Simulation summary

a CuInP2S6-type monolayer of CuInP2S6, at +4% biaxial strain, uniform polarization reversal at fixed lattice, starting with the dipole pointing up, s is the path length over all atoms by r2SCAN+rVV10 (remark: not checked against measurements) => height of the mobile cation above the layer's middle at s = 0.36 Å 1.14 Å, height of the mobile cation above the layer's middle at s = 0.79 Å 0.78 Å, height of the mobile cation above the layer's middle at s = 1.22 Å 0.48 Å, height of the mobile cation above the layer's middle at s = 1.55 Å 0.35 Å, height of the mobile cation above the layer's middle at s = 2.04 Å 0.18 Å, height of the mobile cation above the layer's middle at s = 2.34 Å 0.00 Å